We ran GGA-PBEsol on CdBaC2O6 (R-3m) and found that its static permittivity is 13.